[LAK on r²SCAN geometries] amorphous 3:1:2 indium-gallium-zinc oxide, O atom (bonded to 1 In and 2 Ga; 2.80 Å from the defect) at an O vacancy holding two H (charge 0; as two H on metals; the missing O was bonded to 2 In, 1 Ga and 1 Zn; nearest metals In at 2.0 Å, In at 2.2 Å, Ga at 2.3 Å, Zn at 2.8 Å and Ga at 3.3 Å) (remark: such values missed their lab check; a learned potential made the glass; includes a lasting rearrangement of the glass): nuclear quadrupole coupling constant C_Q of ¹⁷O = 5.04 MHz
[r²SCAN] amorphous indium-zinc oxide (5:1 In:Zn), O atom (bonded to 4 In; 3.41 Å from the defect) at interstitial H (charge -1; as a hydroxyl; nearest metals In at 2.6 Å, In at 2.8 Å, In at 2.8 Å, In at 2.8 Å and In at 2.8 Å) (remark: such values missed their lab check; a learned potential made the glass; it may ionize in a larger cell; metals trap two of the electrons, and in HSE06 such forms are almost never as stable as charge +1; includes a lasting rearrangement of the glass): nuclear quadrupole coupling constant C_Q of ¹⁷O = 1.41 MHz, asymmetry parameter of the nuclear quadrupole interaction = 0.49
[r²SCAN with semicore states] amorphous In-Ga oxide (In:Ga = 3:1), O atom (bonded to 2 In and 1 Ga at 1.87 to 2.11 Å), defect-free, quenched sample 6 (remark: such values missed their lab check; a learned potential made the glass): nuclear quadrupole coupling constant C_Q of ¹⁷O = 3.48 MHz
[HSE06 on r²SCAN geometries] amorphous indium-gallium oxide (2:1 In:Ga), O atom (bonded to 1 In and 2 Ga; 2.55 Å from the defect) at an O vacancy holding one H (charge -1; as H on metal; the missing O was bonded to 4 In; nearest metals In at 2.1 Å, In at 2.2 Å, In at 2.3 Å, In at 2.4 Å and Ga at 2.7 Å) (remark: such values missed their lab check; a learned potential made the glass; it may ionize in a larger cell; metals trap two of the electrons, and in HSE06 such forms are almost never as stable as charge +1): nuclear quadrupole coupling constant C_Q of ¹⁷O = 5.49 MHz
[HSE06 on r²SCAN geometries] a-InGaZnO4, O atom (bonded to 2 Ga and 1 Zn; 3.54 Å from the defect) at an O vacancy (charge +2; the missing O was bonded to 3 In; nearest metals In at 2.1 Å, In at 2.2 Å, In at 2.4 Å, Ga at 3.2 Å and In at 3.3 Å) (remark: such values missed their lab check; a learned potential made the glass): nuclear quadrupole coupling constant C_Q of ¹⁷O = 5.95 MHz
[r²SCAN with semicore states] amorphous 2:3:1 indium-gallium-zinc oxide, O atom (bonded to 3 In and 1 Zn at 2.04 to 2.20 Å), defect-free, quenched sample 7 (remark: such values missed their lab check; a learned potential made the glass; the sign means little, as η is near 1): nuclear quadrupole coupling constant C_Q of ¹⁷O = -1.92 MHz
[r²SCAN] amorphous indium-zinc oxide (2:1 In:Zn), O atom (bonded to 4 In; 3.15 Å from the defect) at interstitial H (charge +1; as a hydroxyl; nearest metals In at 2.7 Å, In at 2.8 Å, Zn at 2.8 Å, In at 2.9 Å and In at 3.1 Å) (remark: such values missed their lab check; a learned potential made the glass): nuclear quadrupole coupling constant C_Q of ¹⁷O = 2.78 MHz, asymmetry parameter of the nuclear quadrupole interaction = 0.36
[LAK on r²SCAN geometries] amorphous 1:1:4 indium-gallium-zinc oxide, O atom (bonded to 1 Ga and 2 Zn; 3.09 Å from the defect) at interstitial H (charge -1; as H on metal; nearest metals Zn at 1.6 Å, Zn at 1.7 Å, Ga at 3.0 Å, Ga at 3.1 Å and Zn at 3.6 Å) (remark: such values missed their lab check; a learned potential made the glass; usually not the lowest form at this charge): nuclear quadrupole coupling constant C_Q of ¹⁷O = 4.13 MHz
[LAK on r²SCAN geometries] amorphous indium-gallium oxide (1:1 In:Ga), O atom (bonded to 1 In and 2 Ga; 3.46 Å from the defect) at an O vacancy with one H 3.2 Å away (charge -1; as H on metal; the missing O was bonded to 3 In and 1 Ga; the metals nearest to the vacant site are Ga at 1.7 Å, In at 1.8 Å, In at 2.5 Å, Ga at 3.6 Å and Ga at 3.7 Å) (remark: such values missed their lab check; a learned potential made the glass; metals trap two of the electrons, and in HSE06 such forms are almost never as stable as charge +1): nuclear quadrupole coupling constant C_Q of ¹⁷O = 4.45 MHz
[LAK on r²SCAN geometries] amorphous Ga-Zn oxide (Ga:Zn = 1:1), O atom (bonded to 1 Ga and 2 Zn; 3.36 Å from the defect) at an O vacancy (charge 0; the missing O was bonded to 2 Ga and 1 Zn; nearest metals Zn at 1.5 Å, Ga at 1.6 Å, Ga at 2.5 Å, Zn at 3.0 Å and Ga at 3.3 Å) (remark: such values missed their lab check; a learned potential made the glass): nuclear quadrupole coupling constant C_Q of ¹⁷O = 5.20 MHz
[LAK on r²SCAN geometries] amorphous 1:2:1 indium-gallium-zinc oxide, O atom (bonded to 2 Ga and 1 Zn at 1.83 to 2.03 Å), defect-free, quenched sample 6 (remark: such values missed their lab check; a learned potential made the glass): nuclear quadrupole coupling constant C_Q of ¹⁷O = 4.36 MHz
[LAK on r²SCAN geometries] amorphous 3:1:1 indium-gallium-zinc oxide, O atom (bonded to 2 In and 1 Zn; to 3 In and 1 Zn without the defect; 2.85 Å from the defect) at an O vacancy holding one H (charge -1; as H on metal; the missing O was bonded to 3 In and 1 Ga; nearest metals Ga at 1.6 Å, In at 1.8 Å, In at 2.3 Å, In at 2.7 Å and In at 3.4 Å) (remark: such values missed their lab check; a learned potential made the glass; metals trap two of the electrons, and in HSE06 such forms are almost never as stable as charge +1): nuclear quadrupole coupling constant C_Q of ¹⁷O = 3.72 MHz
[LAK on r²SCAN geometries] amorphous indium-zinc oxide (1:3 In:Zn), O atom (bonded to 3 In and 1 Zn; 3.96 Å from the defect) at interstitial H (charge +1; as a hydroxyl; nearest metals Zn at 2.3 Å, Zn at 2.4 Å, In at 2.7 Å, Zn at 2.9 Å and Zn at 3.2 Å) (remark: such values missed their lab check; a learned potential made the glass; includes a lasting rearrangement of the glass): nuclear quadrupole coupling constant C_Q of ¹⁷O = -2.41 MHz
[LAK on r²SCAN geometries] amorphous gallium-zinc oxide (1:2 Ga:Zn), O atom (bonded to 1 Ga and 2 Zn; to 2 Ga and 2 Zn without the defect; 3.95 Å from the defect) at interstitial H (charge +1; as a hydroxyl; nearest metals Zn at 2.4 Å, Zn at 2.5 Å, Zn at 2.6 Å, Zn at 3.2 Å and Zn at 3.2 Å) (remark: such values missed their lab check; a learned potential made the glass): nuclear quadrupole coupling constant C_Q of ¹⁷O = -2.93 MHz
[HSE06 on r²SCAN geometries] amorphous In-Ga-Zn oxide (In:Ga:Zn = 1:3:2), O atom (bonded to 2 Ga and 1 Zn; 2.87 Å from the defect) at an O vacancy with one H 2.6 Å away (charge -1; as H on metal; the missing O was bonded to 1 Ga and 3 Zn; the metals nearest to the vacant site are Ga at 1.5 Å, Zn at 1.7 Å, Zn at 1.8 Å, Zn at 3.0 Å and Ga at 3.3 Å) (remark: such values missed their lab check; a learned potential made the glass; metals trap two of the electrons, and in HSE06 such forms are almost never as stable as charge +1): nuclear quadrupole coupling constant C_Q of ¹⁷O = -4.19 MHz
[LAK on r²SCAN geometries] amorphous 5:1:3 indium-gallium-zinc oxide, O atom (bonded to 1 Ga and 3 Zn; 3.64 Å from the defect) at interstitial H (charge -1; as a hydroxyl; nearest metals Zn at 2.3 Å, In at 2.6 Å, Ga at 2.8 Å, In at 2.9 Å and Zn at 3.0 Å) (remark: such values missed their lab check; a learned potential made the glass; it may ionize in a larger cell; metals trap two of the electrons, and in HSE06 such forms are almost never as stable as charge +1): nuclear quadrupole coupling constant C_Q of ¹⁷O = -2.19 MHz
[LAK on r²SCAN geometries] amorphous In2O3, O atom (bonded to 3 In; 3.31 Å from the defect) at interstitial H (charge -1; as a hydroxyl; nearest metals In at 2.5 Å, In at 2.6 Å, In at 2.7 Å, In at 2.9 Å and In at 3.0 Å) (remark: such values missed their lab check; a learned potential made the glass; it may ionize in a larger cell; metals trap two of the electrons, and in HSE06 such forms are almost never as stable as charge +1): nuclear quadrupole coupling constant C_Q of ¹⁷O = 3.58 MHz
[HSE06 on r²SCAN geometries] amorphous 3:2:1 indium-gallium-zinc oxide, O atom (neighbours Ga at 1.86 Å (which has 4 O), Ga at 1.98 Å (5 O), In at 2.18 Å (6 O), In at 2.26 Å (5 O); 3.97 Å from the defect) at an O vacancy (charge 0; the missing O was bonded to 2 In and 1 Ga; nearest metals In at 1.7 Å, In at 1.9 Å, Ga at 2.6 Å, Ga at 3.1 Å and Ga at 3.4 Å) (remark: such values missed their lab check; a learned potential made the glass): nuclear quadrupole coupling constant C_Q of ¹⁷O = -2.10 MHz, asymmetry parameter of the nuclear quadrupole interaction = 0.59
[HSE06 on r²SCAN geometries] amorphous 10:1:1 indium-gallium-zinc oxide, O atom (bonded to 3 In and 1 Zn; 3.17 Å from the defect) at an O vacancy (charge +2; the missing O was bonded to 2 In and 2 Zn; nearest metals Zn at 2.2 Å, In at 2.3 Å, In at 2.5 Å, Zn at 2.5 Å and In at 3.4 Å) (remark: such values missed their lab check; a learned potential made the glass): nuclear quadrupole coupling constant C_Q of ¹⁷O = -1.77 MHz
[HSE06 on r²SCAN geometries] amorphous 1:3:6 indium-gallium-zinc oxide, O atom (bonded to 2 Ga and 1 Zn; 3.76 Å from the defect) at interstitial H (charge -1; as a hydroxyl; nearest metals Zn at 2.4 Å, In at 2.6 Å, Ga at 2.6 Å, Ga at 2.6 Å and Zn at 2.7 Å) (remark: such values missed their lab check; a learned potential made the glass; metals trap two of the electrons, and in HSE06 such forms are almost never as stable as charge +1): nuclear quadrupole coupling constant C_Q of ¹⁷O = 4.28 MHz
[r²SCAN with semicore states] amorphous Ga-Zn oxide (Ga:Zn = 5:1), O atom (bonded to 3 Ga at 1.85 to 2.06 Å), defect-free, quenched sample 5 (remark: such values missed their lab check; a learned potential made the glass): nuclear quadrupole coupling constant C_Q of ¹⁷O = 4.92 MHz
[r²SCAN] amorphous gallium-zinc oxide (1:5 Ga:Zn), O atom (neighbours Ga at 1.81 Å (which has 4 O), Zn at 1.87 Å (4 O), Zn at 1.91 Å (4 O); 3.98 Å from the defect) at an O vacancy holding one H (charge +1; as H on metal; the missing O was bonded to 4 Zn; nearest metals Zn at 1.6 Å, Zn at 2.0 Å, Zn at 2.1 Å, Zn at 2.9 Å and Zn at 3.5 Å) (remark: such values missed their lab check; a learned potential made the glass): nuclear quadrupole coupling constant C_Q of ¹⁷O = 3.91 MHz, asymmetry parameter of the nuclear quadrupole interaction = 0.29
[LAK on r²SCAN geometries] amorphous indium-gallium oxide (1:2 In:Ga), O atom (bonded to 3 Ga at 1.87 to 1.92 Å), defect-free, quenched sample 4 (remark: such values missed their lab check; a learned potential made the glass): nuclear quadrupole coupling constant C_Q of ¹⁷O = 5.09 MHz
[HSE06 on r²SCAN geometries] amorphous 1:1:2 indium-gallium-zinc oxide, O atom (bonded to 3 In and 1 Ga; 3.61 Å from the defect) at interstitial H (charge -1; as H on metal; nearest metals Zn at 1.6 Å, Ga at 1.8 Å, Zn at 2.9 Å, Ga at 3.0 Å and Ga at 3.3 Å) (remark: such values missed their lab check; a learned potential made the glass; usually not the lowest form at this charge; includes a lasting rearrangement of the glass): nuclear quadrupole coupling constant C_Q of ¹⁷O = 2.05 MHz
[r²SCAN] amorphous 2:1:3 indium-gallium-zinc oxide, O atom (bonded to 4 In; 2.90 Å from the defect) at interstitial H (charge -1; as H on metal; nearest metals Zn at 1.7 Å, In at 1.8 Å, Zn at 2.7 Å, Zn at 2.8 Å and Zn at 3.0 Å) (remark: such values missed their lab check; a learned potential made the glass; usually not the lowest form at this charge; includes a lasting rearrangement of the glass): nuclear quadrupole coupling constant C_Q of ¹⁷O = 1.85 MHz, asymmetry parameter of the nuclear quadrupole interaction = 0.72
[r²SCAN with semicore states] amorphous In-Zn oxide (In:Zn = 1:5), O atom (bonded to 4 Zn at 1.89 to 2.05 Å), defect-free, quenched sample 5 (remark: such values missed their lab check; a learned potential made the glass): nuclear quadrupole coupling constant C_Q of ¹⁷O = -1.87 MHz
[LAK on r²SCAN geometries] amorphous In-Ga-Zn oxide (In:Ga:Zn = 5:1:6), O atom (bonded to 3 In at 2.03 to 2.24 Å), defect-free, quenched sample 6 (remark: such values missed their lab check; a learned potential made the glass): nuclear quadrupole coupling constant C_Q of ¹⁷O = 4.21 MHz
[HSE06 on r²SCAN geometries] amorphous gallium-zinc oxide (2:1 Ga:Zn), O atom (bonded to 3 Ga; to 2 Ga and 1 Zn without the defect; 2.86 Å from the defect) at an O vacancy (charge 0; the missing O was bonded to 3 Ga; nearest metals Ga at 1.4 Å, Ga at 1.9 Å, Ga at 2.7 Å, Zn at 3.2 Å and Ga at 3.5 Å) (remark: such values missed their lab check; a learned potential made the glass): nuclear quadrupole coupling constant C_Q of ¹⁷O = 5.44 MHz
[HSE06 on r²SCAN geometries] amorphous In-Ga-Zn oxide (In:Ga:Zn = 2:1:1), O atom (bonded to 1 In and 2 Ga; to 1 In, 2 Ga and 1 Zn without the defect; 2.08 Å from the defect) at an O vacancy (charge 0; the missing O was bonded to 2 In, 1 Ga and 1 Zn; nearest metals Ga at 2.2 Å, Zn at 2.2 Å, In at 2.3 Å, In at 2.6 Å and In at 3.0 Å) (remark: such values missed their lab check; a learned potential made the glass; includes a lasting rearrangement of the glass): nuclear quadrupole coupling constant C_Q of ¹⁷O = 3.70 MHz
[LAK on r²SCAN geometries] amorphous 1:4:1 indium-gallium-zinc oxide, O atom (bonded to 2 Ga and 1 Zn; 3.42 Å from the defect) at an O vacancy holding two H (charge 0; as two H on metals; the missing O was bonded to 2 Ga and 1 Zn; nearest metals Ga at 1.8 Å, Ga at 2.4 Å, Zn at 2.6 Å, Ga at 3.0 Å and Ga at 3.6 Å) (remark: such values missed their lab check; a learned potential made the glass; includes a lasting rearrangement of the glass): nuclear quadrupole coupling constant C_Q of ¹⁷O = 4.77 MHz
[LAK on r²SCAN geometries] amorphous indium-zinc oxide (1:2 In:Zn), O atom (bonded to 4 Zn at 1.92 to 2.14 Å), defect-free, quenched sample 7 (remark: such values missed their lab check; a learned potential made the glass; the sign means little, as η is near 1): nuclear quadrupole coupling constant C_Q of ¹⁷O = -2.23 MHz